First-principles data

Q: What does Boltzmann equation in r2SCAN give for calcium lead selenide (Ca$_{3}$PbSe$_{4}$) (Pmmm, #47)?
A: The fraction of the phonon thermal conductivity carried by interband tunneling at 300 K (r2SCAN BTE) is 4.40 %, the anisotropy factor κ$_{lat}$(max)/κ$_{lat}$(min) at T = 300 K from the BTE with the r2SCAN meta-GGA is 1.47, the smallest principal value of the lattice thermal conductivity tensor at 300 K calculated with the r²SCAN functional is 3.22 W/mK, the mean relative phonon linewidth at 300 K (BTE, r2SCAN) is 1.85 % and the lattice thermal conductivity (κ$_{xx}$ + κ$_{yy}$ + κ$_{zz}$)/3 at 300 K (r2SCAN, BTE) is 3.91 W/mK.

Q: What does Boltzmann equation in r2SCAN+rVV10 give for chalcopyrite lithium aluminum ditelluride?
A: The fraction of the phonon thermal conductivity carried by interband tunneling at 300 K (r2SCAN BTE) is 1.52 %, the anisotropy factor κ$_{lat}$(max)/κ$_{lat}$(min) at T = 300 K from the BTE with the r2SCAN meta-GGA is 1.34, the 300 K lattice thermal conductivity (LTC) in the lowest-κ direction from r2SCAN Boltzmann transport calculations is 5.63 W/mK, the mean relative phonon linewidth at 300 K (BTE, r2SCAN) is 1.02 %, the lattice thermal conductivity (κ$_{xx}$ + κ$_{yy}$ + κ$_{zz}$)/3 at 300 K (r2SCAN, BTE) is 6.27 W/mK and the direction-averaged lattice thermal conductivity κ$_{L}$ for 20 nm grains at 300 K from dispersion-corrected r2SCAN is 1.75 W/mK.